Relaxed structures from a DFT study of a Ga vacancy near the interface of Al2SiO5 on GaN(0001)

They can include metastable forms and reference structures, such as a clean host or a free molecule. Learned potentials proposed many of the starting structures, and made any amorphous part.

A periodic cell (Al60Ga149H8N150O152Si30, net moment 3 μB), relaxed in HSE06:
549
Lattice="11.037 11.47 0 -11.92 11.47 0 0.5053 -0.5656 23.5528" pbc="T T T"
N -10.487 10.133 0.041
N -8.332 12.395 0.031
N 3.144 12.395 0.039
N 0.467 1.664 0.063
N 2.694 3.965 0.095
N -3.407 5.552 0.084
N -1.197 7.847 0.073
N -4.243 8.603 0.054
N 7.236 8.604 0.054
N 0.994 10.138 0.051
N -2.098 10.871 0.082
N 9.376 10.871 0.079
N 0.026 13.134 0.067
N 2.254 15.433 0.097
N -3.845 17.023 0.083
N -1.638 19.318 0.072
Ga 3.636 7.536 0.539
Ga -3.46 12.197 0.496
Ga 8.015 12.196 0.498
Ga -6.529 12.966 0.481
Ga 4.942 12.964 0.5
Ga -4.345 15.203 0.546
Ga 7.129 15.202 0.548
Ga 3.195 19.004 0.537
Ga -0.799 3.008 0.638
Ga 1.413 5.305 0.62
Ga -1.608 6.008 0.617
Ga -4.787 6.824 0.631
Ga -5.631 9.833 0.563
Ga 5.848 9.833 0.566
Ga -8.662 10.549 0.58
Ga 2.817 10.557 0.599
Ga -1.234 14.474 0.649
Ga -7.405 15.988 0.57
Ga 4.066 15.984 0.586
Ga 0.978 16.768 0.636
Ga -2.047 17.477 0.62
Ga -5.226 18.294 0.629
Ga 0.585 8.334 0.662
Ga -2.545 9.082 0.728
Ga -11.814 11.375 0.709
Ga -0.333 11.381 0.722
Ga -9.679 13.662 0.679
Ga 1.801 13.662 0.696
Ga 0.144 19.8 0.661
Ga -2.985 20.552 0.728
N -3.881 3.74 2.517
N -7.864 7.561 2.534
N 3.615 7.559 2.537
N -5.635 9.883 2.53
N 5.847 9.881 2.532
N -8.725 10.61 2.538
N -3.448 12.16 2.479
N 8.032 12.16 2.483
N -6.515 12.919 2.459
N 4.956 12.915 2.481
N -4.319 15.21 2.515
N -7.401 15.969 2.538
N -0.79 2.985 2.582
N 1.419 5.301 2.568
N -1.656 6.041 2.574
N -4.758 6.811 2.586
N 0.56 8.334 2.594
N -2.534 9.101 2.643
N 2.758 10.617 2.56
N -11.822 11.374 2.625
N -0.346 11.379 2.639
N -9.624 13.662 2.619
N 1.851 13.661 2.62
N -1.23 14.45 2.595
N 4.069 15.967 2.556
N 0.986 16.765 2.587
N -2.094 17.51 2.575
N -5.197 18.28 2.585
N 0.12 19.802 2.594
N -2.973 20.571 2.643
Ga 2.752 4.001 3.141
Ga -8.268 12.39 3.143
Ga 0.532 1.703 3.214
Ga -2.568 2.47 3.176
Ga -0.338 4.769 3.211
Ga -3.436 5.526 3.183
Ga -6.535 6.288 3.173
Ga 4.946 6.287 3.172
Ga 1.882 7.063 3.235
Ga -1.207 7.819 3.234
Ga -4.326 8.595 3.207
Ga 7.156 8.594 3.206
Ga -7.401 9.339 3.176
Ga 4.08 9.339 3.179
Ga -10.475 10.114 3.234
Ga 1.004 10.116 3.239
Ga -2.129 10.899 3.226
Ga 9.353 10.899 3.228
Ga -5.203 11.659 3.167
Ga 6.275 11.657 3.172
Ga 3.204 12.394 3.199
Ga -3.008 13.938 3.174
Ga -6.084 14.699 3.155
Ga 5.392 14.698 3.163
Ga 2.309 15.466 3.197
Ga -0.777 16.237 3.216
Ga -3.874 16.996 3.183
Ga 1.443 18.531 3.235
Ga -1.647 19.286 3.235
Ga 0.087 13.171 3.252
N 0.313 1.63 5.126
N -2.567 2.469 5.133
N 2.8 4.227 5.064
N -3.435 5.526 5.141
N -6.532 6.287 5.132
N 4.955 6.297 5.132
N -7.406 9.34 5.142
N 4.073 9.35 5.143
N -5.187 11.652 5.13
N 6.281 11.652 5.133
N -8.107 12.224 5.065
N -2.993 13.934 5.131
N -6.077 14.703 5.118
N 5.388 14.699 5.122
N -3.87 16.996 5.141
N -0.344 4.768 5.158
N 1.863 7.075 5.18
N -1.213 7.833 5.18
N -4.324 8.596 5.158
N 7.157 8.595 5.158
N -10.493 10.111 5.184
N 0.99 10.126 5.185
N -2.11 10.891 5.171
N 9.36 10.884 5.173
N 3.192 12.4 5.157
N 0.098 13.166 5.197
N 2.302 15.457 5.155
N -0.776 16.229 5.161
N 1.428 18.529 5.18
N -1.653 19.297 5.181
Ga -0.819 3.016 5.819
Ga -3.892 3.741 5.769
Ga 4.553 4.512 5.799
Ga 1.394 5.296 5.823
Ga -1.671 6.046 5.78
Ga -4.773 6.802 5.768
Ga 6.715 6.804 5.771
Ga -7.834 7.558 5.799
Ga 3.643 7.567 5.797
Ga 0.551 8.352 5.83
Ga -2.557 9.103 5.796
Ga 8.921 9.094 5.8
Ga -5.651 9.869 5.789
Ga 5.829 9.867 5.79
Ga 2.758 10.618 5.82
Ga -0.344 11.383 5.831
Ga -3.428 12.161 5.796
Ga 8.042 12.161 5.797
Ga -6.49 12.947 5.806
Ga 4.952 12.924 5.779
Ga 1.872 13.678 5.811
Ga -1.23 14.448 5.788
Ga -4.311 15.21 5.768
Ga 4.067 15.978 5.772
Ga 0.991 16.738 5.795
Ga -2.101 17.505 5.779
Ga 0.112 19.799 5.831
Ga -8.743 10.579 5.851
Ga 11.133 11.336 5.866
N -0.793 2.983 7.748
N -3.883 3.734 7.721
N 4.507 4.513 7.731
N 1.428 5.281 7.749
N -1.651 6.04 7.721
N -4.776 6.798 7.718
N 6.703 6.798 7.719
N -7.834 7.562 7.743
N 3.643 7.564 7.742
N -2.551 9.096 7.748
N -5.655 9.87 7.741
N 5.824 9.869 7.743
N -3.424 12.159 7.744
N 8.053 12.158 7.745
N -6.533 12.933 7.732
N 4.939 12.932 7.726
N -1.225 14.447 7.737
N -4.321 15.203 7.72
N 4.059 15.98 7.724
N 0.993 16.744 7.742
N -2.091 17.508 7.72
N 0.083 -0.105 7.808
N 0.565 8.361 7.781
N 8.927 9.093 7.751
N -8.733 10.606 7.793
N 2.747 10.616 7.784
N -0.354 11.376 7.794
N 1.863 13.674 7.779
N 0.125 19.827 7.782
N 2.299 2.201 7.905
Ga -3.43 5.534 8.308
Ga -5.205 11.665 8.349
Ga 6.273 11.666 8.346
Ga -3.871 17.004 8.308
Ga 0.542 1.704 8.376
Ga -2.548 2.474 8.381
Ga 2.742 3.977 8.367
Ga -0.329 4.76 8.37
Ga -6.535 6.279 8.399
Ga 4.941 6.281 8.404
Ga 1.888 7.059 8.392
Ga -1.207 7.825 8.362
Ga -4.327 8.581 8.359
Ga 7.151 8.58 8.362
Ga -7.409 9.326 8.432
Ga 4.068 9.327 8.426
Ga -2.13 10.869 8.423
Ga 9.345 10.868 8.432
Ga -8.301 12.409 8.389
Ga 3.199 12.392 8.409
Ga 0.081 13.168 8.392
Ga -2.986 13.945 8.375
Ga -6.101 14.717 8.373
Ga 5.378 14.718 8.363
Ga 2.309 15.474 8.39
Ga -0.769 16.23 8.356
Ga 1.446 18.527 8.389
Ga -1.648 19.294 8.365
Ga -10.49 10.138 8.487
Ga 0.989 10.139 8.471
N -3.407 5.546 10.233
N -3.848 17.016 10.233
N -2.537 2.492 10.338
N -0.315 4.756 10.315
N 1.891 7.057 10.322
N -1.174 7.812 10.298
N -4.338 8.568 10.298
N 7.139 8.567 10.3
N -5.207 11.696 10.27
N 6.266 11.696 10.269
N -2.971 13.962 10.334
N -6.106 14.735 10.314
N 5.37 14.735 10.309
N -0.754 16.224 10.305
N 1.452 18.522 10.321
N -1.614 19.281 10.301
N 0.484 1.687 10.365
N 2.741 4.019 10.363
N 4.939 6.26 10.36
N -7.407 9.293 10.382
N 4.068 9.299 10.379
N -2.17 10.861 10.401
N 9.303 10.855 10.409
N -8.271 12.372 10.386
N 3.197 12.386 10.377
N 0.061 13.164 10.355
N 2.296 15.474 10.358
N 4.497 17.726 10.357
N -10.503 10.168 10.494
N 0.976 10.173 10.483
Ga 2.285 2.202 10.845
Ga -2.091 17.508 10.849
Ga -3.884 3.794 10.855
Ga -1.65 6.04 10.853
Ga -4.761 6.777 10.885
Ga 6.716 6.776 10.887
Ga 0.578 8.324 10.941
Ga -5.635 9.884 10.897
Ga 5.842 9.883 10.897
Ga -6.52 12.934 10.938
Ga 4.961 12.937 10.937
Ga 1.845 13.674 10.884
Ga -4.324 15.263 10.855
Ga 0.14 19.791 10.946
Ga -0.78 3.003 10.978
Ga 4.49 4.506 11.039
Ga 1.434 5.299 10.959
Ga -2.571 9.02 10.995
Ga 8.906 9.016 11.001
Ga -0.436 11.409 11.043
Ga 11.04 11.411 11.048
Ga -3.482 12.186 10.96
Ga 7.994 12.186 10.963
Ga -1.221 14.476 10.974
Ga 4.055 15.976 11.041
Ga 0.988 16.769 10.956
Ga -7.842 7.519 11.108
Ga 3.634 7.52 11.108
Ga -8.66 10.594 11.115
Ga 2.812 10.593 11.109
H -2.457 8.665 12.482
H -2.905 20.113 12.484
O -5.467 10.343 12.608
O 6.005 10.338 12.609
O 2.233 2.093 12.726
O -3.91 3.832 12.703
O -1.689 5.675 12.697
O -4.632 6.408 12.671
O 0.95 8.194 12.749
O 1.791 13.56 12.745
O -4.345 15.3 12.703
O -2.127 17.14 12.693
O -5.071 17.876 12.674
O -3.576 12.559 12.829
O 7.9 12.559 12.832
O -6.464 13.294 12.799
O 5.012 13.294 12.797
O 0.518 19.647 12.756
O -0.396 0.379 12.904
O -0.377 3.164 12.886
O 4.16 4.163 12.916
O 1.177 5.462 12.861
O 3.557 7.078 12.886
O -8.184 10.428 12.885
O 3.29 10.46 12.879
O -0.836 11.851 12.897
O -0.814 14.63 12.88
O 3.713 15.63 12.913
O 0.738 16.923 12.857
O 3.118 18.534 12.883
Al -4.811 13.735 13.414
Al 6.668 13.736 13.415
Al 0.621 1.783 13.502
Al -0.344 4.837 13.487
Al -3.286 5.432 13.502
Al 0.173 13.25 13.512
Al -0.784 16.303 13.486
Al -3.724 16.9 13.5
Al -8.063 13.712 13.588
Al 3.422 13.713 13.601
Al 2.154 6.648 13.79
Al 1.706 18.123 13.783
Al -2.418 11.66 13.88
Al 9.063 11.664 13.881
O -3.335 10.097 14.007
O 8.145 10.098 14.002
Si -5.021 10.078 14.093
Si 6.46 10.078 14.092
Si 0.553 8.819 14.181
Si 0.112 20.285 14.184
Al -5.121 7.044 14.272
Al 6.361 7.041 14.275
Si 4.281 4.761 14.444
O 1.338 10.199 14.449
Si -8.611 10.797 14.375
Si 2.867 10.804 14.377
Si 3.835 16.237 14.441
O -0.982 8.881 14.479
O -10.143 10.195 14.451
O -1.424 20.347 14.471
O -3.35 7.039 14.609
O -5.528 8.648 14.617
O 5.959 8.648 14.62
O -8.466 12.366 14.633
O 3.012 12.372 14.648
O -3.787 18.505 14.611
O 5.56 5.602 14.835
Al -2.642 8.636 14.843
Al 8.836 8.636 14.839
O 5.116 17.074 14.831
O -2.716 4.488 14.876
O -3.153 15.955 14.873
O 2.955 5.508 15.1
O 1.159 7.537 15.071
O -4.797 13.871 15.087
O 6.675 13.874 15.088
O -7.827 14.718 15.13
O 3.653 14.725 15.132
O 2.51 16.981 15.098
O 0.716 19.004 15.076
O 0.786 1.722 15.177
O -5.434 11.181 15.163
O 6.044 11.182 15.161
O 0.341 13.191 15.185
O -0.285 5.256 15.264
O -0.722 16.72 15.262
O -2.197 12.228 15.458
O 9.279 12.231 15.461
O -7.921 10.289 15.836
O 3.559 10.289 15.834
Si -1.71 4.766 16.029
Si -2.148 16.232 16.026
Al 0.107 6.762 16.428
O -2.863 9.235 16.413
O 8.62 9.238 16.409
Al -0.336 18.229 16.431
Al 1.082 0.844 16.568
Al -6.304 11.094 16.644
Al 5.177 11.096 16.643
Al 0.641 12.31 16.573
Si -5.235 13.906 16.581
Si 6.241 13.909 16.582
Al -8.269 13.87 16.737
Al 3.204 13.871 16.739
O -6.599 12.987 16.838
O 4.877 12.989 16.838
O -1.372 3.381 16.857
O -10.696 10.598 16.885
O 0.784 10.595 16.884
O -1.811 14.845 16.851
O 1.764 3.518 16.967
Al 2.777 5.041 16.961
O -1.778 6.12 16.957
Al -2.422 12.828 17.006
Al 9.054 12.828 17.009
O 1.327 14.984 16.962
Al 2.336 16.512 16.961
O -2.214 17.586 16.955
O -5.317 15.354 17.229
O 6.16 15.356 17.233
O -9.214 12.462 17.296
O 2.264 12.46 17.302
O 1.471 6.189 17.415
O -0.303 8.163 17.389
Al -8.815 10.645 17.383
Al 2.667 10.645 17.383
O 1.028 17.656 17.418
O -0.746 19.633 17.388
O -4.131 13.085 17.537
O 7.344 13.086 17.537
Al 0.23 3.249 17.697
O 4.007 3.883 17.742
O 3.897 6.609 17.698
Al -0.208 14.717 17.691
O 3.564 15.354 17.744
O 3.453 18.079 17.701
O -4.767 6.775 17.756
O 6.716 6.772 17.752
Si -3.326 9.7 17.829
Si 8.153 9.7 17.825
O -4.937 10.132 17.77
O 6.543 10.134 17.766
O -0.169 1.396 17.873
O -0.61 12.864 17.874
Si 0.408 9.432 17.967
Si -0.036 20.903 17.966
Al -3.042 6.734 18.228
O -9.445 9.058 18.187
O 2.037 9.059 18.186
O -7.259 10.802 18.206
O 4.222 10.802 18.205
O -2.543 11.187 18.227
O 8.935 11.189 18.225
Al -3.48 18.203 18.227
Al 2.419 7.327 18.447
Si -6.16 6.892 18.535
Si 5.322 6.894 18.53
Al 1.974 18.795 18.45
Al -6.365 15.549 18.597
Al 5.111 15.547 18.601
O -3.023 8.443 18.814
O 8.457 8.443 18.81
O -0.159 4.097 19.162
Al -6.034 10.055 19.213
Al 5.448 10.056 19.213
O -0.221 10.203 19.202
Al -1.161 11.623 19.246
Al 10.317 11.624 19.244
O -0.598 15.569 19.151
O -0.666 21.672 19.202
O -2.639 5.312 19.272
O -6.512 8.299 19.283
O 4.972 8.302 19.276
O -3.075 16.782 19.271
Al -4.376 13.202 19.396
Al 7.096 13.199 19.396
O -2.316 2.545 19.465
O -2.75 14.016 19.46
O 5.373 5.58 19.555
O -5.722 14.287 19.646
O 5.752 14.284 19.648
O 4.929 17.048 19.559
Si -1.712 4.089 19.662
Si -2.146 15.56 19.659
O 2.07 6.962 20.05
O 6.658 11.548 19.977
O -4.817 11.552 19.979
O 1.629 18.43 20.055
O -0.789 0.904 20.897
O -1.229 12.373 20.899
O -6.126 10.018 21.075
O 5.349 10.02 21.077
O 1.422 2.57 21.32
O -1.35 3.818 21.29
O 2.322 4.73 21.32
O -2.087 7.301 21.315
O -3.442 9.838 21.35
O -10.178 11.096 21.313
O 1.304 11.097 21.316
O 7.219 13.449 21.348
O -4.252 13.458 21.344
O 0.978 14.039 21.325
O -1.782 15.287 21.288
O 1.882 16.196 21.323
O -2.529 18.772 21.316
O -5.127 7.487 21.356
O 6.35 7.494 21.357
O -8.552 9.042 21.372
O 2.923 9.037 21.378
O 8.033 9.843 21.353
O -7.31 14.103 21.42
O 4.166 14.09 21.425
Al -2.043 2.146 21.527
Al -5.818 5.87 21.516
Al 5.662 5.875 21.511
O 0.297 6.035 21.483
Si 2.409 6.361 21.498
O 4.046 6.68 21.509
Al -6.871 8.431 21.528
Al 4.606 8.435 21.539
O 0.231 8.651 21.468
Si -4.721 10.79 21.477
Si 6.752 10.793 21.481
Al -2.478 13.617 21.528
Si -5.676 14.412 21.51
Si 5.796 14.404 21.518
O 6.248 15.947 21.508
O -5.226 15.955 21.504
O -0.143 17.501 21.487
Si 1.968 17.825 21.502
O 3.604 18.147 21.513
O -0.211 20.117 21.46
Al 0.462 4.237 21.58
Al 0.026 15.703 21.593
Al -3.551 8.126 21.709
Al 7.927 8.13 21.709
Al 0.831 0.993 21.758
Al 3.05 3.213 21.799
Si -9.961 9.589 21.821
Si 1.519 9.592 21.83
Al 0.391 12.461 21.764
Al 2.608 14.678 21.806
Si -0.602 7.319 21.871
Si -1.044 18.786 21.87
H -2.941 5 22.618
H -1.588 10.225 22.619
H 9.879 10.225 22.615
H -7.883 11.833 22.565
H 3.597 11.831 22.573
H -3.379 16.472 22.617
N -4.739 11.125 23.248
N 6.735 11.126 23.255
N -2.014 1.932 23.426
N 2.313 6.528 23.374
N -2.451 13.403 23.428
N -5.601 14.163 23.412
N 5.872 14.159 23.423
N 1.872 17.993 23.378
N 0.209 4.174 23.516
N -6.006 5.714 23.538
N 5.473 5.719 23.533
N -6.847 8.737 23.494
N 4.629 8.741 23.503
N -0.229 15.642 23.527
